monoclinic HfO2 (P21/c), point defect Rh_Hf, charge -3, atom: Hf with 7 O at 2.06 to 2.31 Å and 1 Rh at 2.70 Å, 2.7 Å from the defect | r²SCAN | Hf Bader charge q (ground state): 2.56 e | shift in the QTAIM atomic charge of Hf from its value in the defect-free crystal: -0.09 e